DFT results

crystal  symmetry  system  theory  remark  result
Al6 Nb1 W1  #123  at 8 GPa  PBEsol  without LO-TO splitting  highest phonon wavenumber at q = 0 (without LO–TO splitting) 402 cm-1
Mg2HgSe2S  Cmc21  -  PBEsol  -  mh* (harmonic average over directions) 0.421 m0
MgSn5O6  Cm  -  PBE+D3(BJ)  -  cell volume per atom 17.2 Å3/atom
CdO  P42/mnm  -  r2SCAN+D4  -  E − EZB 18.46 meV atom⁻¹